| Formula | Space group | Case | measured | Functional | Remark | Electron effective mass [m_0] |
|---|---|---|---|---|---|---|
| YAlO3 | Imma | +0.75% uniaxial strain along [001] | - | PBEsol | - | 0.79 |
| Cd4Pb2S3Se3 | P3m1 | - | - | PBEsol+U | - | 0.28 |
| Sb2O2ClBr | - | sheet, uniaxially strained in-plane by +2.4%, normal to a shortest lattice vector | - | PBEsol | - | 0.26 |
| SiO2 | Ima2 | - | SiO2 (amorphous): electron mass 0.5 m_e (film, tunnelling effective mass, thermally grown thin oxide, Fowler-Nordheim tunnelling) | PBE | - | 2.41 |
| Pb2ZrTiO6 | P4mm | ε_biax = +1.6% in the (001) plane | - | PBEsol | doubtful | 0.84 |
| TiZrO4 | Cmmm | - | - | PBEsol | doubtful | 0.90 |
| Ba2YInSe5 | Cmc21 | +0.5% biaxial strain in the (001) plane | - | LDA | - | 0.19 |
| ZnSnN2 | R-3m | - | - | PBEsol | doubtful | 0.31 |